Computed values

Be₄Si₃S₁₀ in C222 | r2SCAN+rVV10 | formation energy from the elements: -0.94 eV/atom
Sc₄Zr₅ in R-3m, (11-23) slab | r2SCAN | surface energy σ: 1.55 J/m^2
VO(PO4) in Imm2, temperature: 300 | Boltzmann equation in r2SCAN | BTE-calculated mean phonon thermal conductivity κ_ph at room temperature using the r²SCAN functional: 4.66 W/(m·K) | lattice thermal conductivity along the least conductive direction at room temperature (BTE, r2SCAN): 1.58 W/(m·K) | r2SCAN Boltzmann-transport lattice thermal conductivity anisotropy (highest/lowest direction) at room temperature: 3.97 | r2SCAN BTE mode-averaged phonon linewidth normalized by frequency at room temperature: 1.83 % | fractional contribution of intermode tunnelling to κ_ph at room temperature from the phonon Boltzmann equation in r2SCAN: 13.52 %
Sc₃Hf₂Pt₂Au₃Sn₅ in Imm2, temperature: 300, bands: hse06, carriers: holes, doping: 19 | strained cells' stresses (r2SCAN) | longitudinal modulus C_L as entered in AMSET: 198 GPa
Mg2InSbN4 in I-42m, (102) surface | r2SCAN | surface energy σ: 1.82 J/m^2
Ag₂HgAsP in Cmc2₁ | r2SCAN | modulus of rigidity (G): 12 GPa | modulus of elasticity: 34 GPa
In2Sn2Te3 in R-3m | vdW-DF-cx | V/N: 30.8 A^3/atom
Cs2YAuBi2 in Ibam | r2SCAN | V/N: 43.1 A^3/atom
zinc-blende BeS in F-43m, temperature: 300 | HSE06 | largest eigenvalue of the κ_l tensor at room temperature (HSE06 + BTE): 168.82 W/(m·K) | mean phonon thermal conductivity κ_ph at room temperature for isotopically pure material (Boltzmann transport, HSE06): 183.71 W/(m·K) | four-phonon scattering fraction for heat-carrying phonons at room temperature (BTE, HSE06): 5.4 % | phonon MFP at 50% of cumulative κ_L at room temperature from the HSE06 Boltzmann transport equation: 213.9 nm | lattice thermal conductivity along the a axis at room temperature from the Boltzmann transport equation with HSE06: 168.82 W/(m·K) | κ_L along b at room temperature (BTE, HSE06): 168.82 W/(m·K)
Fe3Co in P4/mmm | r2SCAN | density ρ: 8.21 g/cm³ | signed distance to the hull of all other phases (positive above): 5 meV/atom | cohesive energy per atom: 4.81 eV/atom | DOS at the Fermi level: 0.31 per eV per atom
B₆As₂P in Fddd | r2SCAN+rVV10 | calculated bandgap: 1.59 eV
La₂Ge₂Te in R-3m | PBEsol | density ρ: 6.76 g/cm³ | signed distance to the hull of all other phases (positive above): -12 meV/atom | DOS at the Fermi level: 0.44 per eV per atom